First-principles data

Compound	Symmetry	System	Functional	Bond length r(C–C) in the defect center [angstrom]
wurtzite AlN	#186	(C(N)–C(N)) defect complex, Cs geometry, charge q = +3	PBEsol at r2SCAN's lattice	1.352